VMoC (Pna2<sub>1</sub>, orthorhombic) / GGA-PBEsol / average volume per atom: 11.4 Å^3/atom
lithium borocarbide (LiBC) (P6<sub>3</sub>/mmc, hexagonal) / r²SCAN / ΔH<sub>f</sub>: -0.45 eV atom⁻¹
Ca<sub>8</sub>Sn<sub>2</sub>Te<sub>9</sub> (R-3m, rhombohedral) / HSE / calculated band gap: 0.56 eV
(010)-oriented Ge<sub>4</sub>Se<sub>7</sub>F<sub>2</sub> surface (C222<sub>1</sub>, orthorhombic) / r2SCAN+rVV10 / semi-local DFT electron affinity (EA): 5.46 eV / ionisation energy I at the semilocal level: 7.44 eV
indium gallium zinc oxide (ZnInGaO<sub>4</sub>) (R3m, rhombohedral) / r²SCAN / average volume per atom: 11.6 Å^3/atom
Mo3Ga3Si2As (C2) / r2SCAN+rVV10 / modulus of elasticity in shear: 134 GPa / Young's modulus: 325 GPa
BeP2 (I41/amd) / HSE / calculated band gap: 0.41 eV
Th<sub>2</sub>N<sub>2</sub>Te (I4/mmm, tetragonal) / HSE / calculated smallest valence-to-conduction band separation at the same k-point: 2.38 eV
Y<sub>2</sub>N (R-3m, rhombohedral) / r2SCAN+rVV10 / max. atomic moment: 0.13 μ_B / saturation magnetization: 0.00 T / spin polarization ratio at the Fermi energy (absolute value): 0.00 % / energy change from FM to the most stable non-FM ordering: -14 meV per magnetic atom
Si<sub>3</sub>O<sub>3</sub>N<sub>2</sub> (Cc, monoclinic) / r²SCAN / ΔH<sub>f</sub>: -2.26 eV atom⁻¹
ScGeTe (P4/nmm, tetragonal) / a learned potential, on slabs that it relaxed and DFT didn't / Wulff-averaged surface energy from slabs optimized by a machine learning interatomic potential without DFT relaxation: 0.63 J/m2 / area fraction of the dominant facet family in the Wulff shape (MLIP-relaxed slabs, no DFT relaxation): 51 % / flatness of the Wulff polyhedron based on surface slabs relaxed only with a machine-learned force field: 1.62 / Wulff shape elongation (MLIP-relaxed slabs, no DFT relaxation): 1 / equilibrium morphology sphericity (slabs optimised by ML potential, not by DFT): 0.90
silver thiogallate (AgGaS<sub>2</sub>) (Pna2<sub>1</sub>, orthorhombic), zinc on the gallium site / the study of a defect (r2SCAN+rVV10, against HSE06's band edges) / mid-gap defect formation energy in the most favourable chemical-potential limit: 0.15 eV